First-principles data

1. InCs₂Br₅ (space group I4mm, #107): HSE06 calculated band gap 3.64 eV
2. Ag₂NaRb₃H₆ (space group P3̄m1, #164): HSE06 calculated band gap 2.84 eV
3. AlIn₂ScO₆ (space group R3, #146): r²SCAN calculated band gap 3.27 eV
4. BiNi₂S (space group Pmma, #51): r2SCAN+rVV10 calculated band gap 0.00 eV
5. Co₁₉Y₅ (space group R3̄m, #166): r²SCAN calculated band gap 0.00 eV
6. DyTmO₂CN₂ (space group P3m1, #156): HSE06 (remark: 4f levels left out) calculated band gap 5.23 eV
7. TbNd₂Cs₃Te₆ (space group C2/m, #12): r2SCAN+rVV10 (remark: 4f levels left out) calculated band gap 1.50 eV
8. Cu₂GdCeO₂S₂ (space group P4mm, #99): r²SCAN calculated band gap 0.27 eV
9. RhNiY₂O₆ (space group C2/m, #12): HSE06 calculated band gap 1.54 eV
10. FrRbCu2Te2 (space group Cm): r2SCAN+rVV10 calculated band gap 0.72 eV
11. Sc4C2TeS (space group P-6m2): HSE06 calculated band gap 0.00 eV
12. ZnIr₄La₂P₃ (space group P4̄m2, #115): r²SCAN calculated band gap 0.00 eV
13. OsCs₃O₅ (space group Cmcm, #63): r²SCAN calculated band gap 0.26 eV
14. Na₂HTeSO₅F₃ (space group P2₁/c, #14): HSE06 calculated band gap 5.57 eV
15. Rb3Nd2AcSe6 (space group C2/m): HSE06 (remark: 4f levels left out) calculated band gap 2.87 eV
16. V₂TiTe₆ (space group P1̄, #2): r2SCAN+rVV10 calculated band gap 0.00 eV